We ran HSE06 on Zr2Ir3In2 (R-3m) and found that its bulk modulus K is 167 GPa.
When SnZrHf (No. 62) is calculated with PBEsol, the bulk modulus K is 120 GPa.
We ran PBEsol on ZnCd₄MgTe₆ (No. 156) and found that its bulk modulus K is 41 GPa.
When ZnBeS₂ (No. 8) is calculated with PET-OMat-S (machine-learned potential), the bulk modulus K is 79 GPa.
When BiSrCsBr₆ (No. 149) is calculated with r²SCAN, the bulk modulus K is 9 GPa.
When SnNb₂Ca₂Ge (No. 63) is calculated with PET-MAD-S 1.6 (machine-learned potential), the bulk modulus K is 66 GPa.
We ran PET-OMat-S (machine-learned potential) on In₆MnZr₃ (No. 6) and found that its bulk modulus K is 83 GPa.
We ran PBEsol on Ir2PdSn4 (R-3m) and found that its bulk modulus K is 136 GPa.
We ran optB88-vdW on Ca₂Ba₂P₂O (No. 139) and found that its bulk modulus K is 53 GPa.
When PdIr₂Y₄ (No. 166) is calculated with PET-MAD-S 1.6 (machine-learned potential), the bulk modulus K is 82 GPa.
When BaIr4In6 (I-42m) is calculated with PBEsol, the bulk modulus K is 112 GPa.
When Zn₉Zr₂Y (No. 166) is calculated with MACE-MPA-0 (machine-learned potential), the bulk modulus K is 81 GPa.
We ran PBEsol on BiTeS (No. 12) (remark: doubtful: the k-mesh, or the interpolation on it, may be too coarse) and found that its bulk modulus K is 34 GPa.
We ran PBEsol on Au₈Pd (No. 139) and found that its bulk modulus K is 179 GPa.
We ran GFN1-xTB (tight binding) on In3Ga2AlN6 (R3) and found that its bulk modulus K is 85 GPa.
When Cs2CaCl2I2 (I4/mmm) is calculated with PET-OMat-S (machine-learned potential), the bulk modulus K is 13 GPa.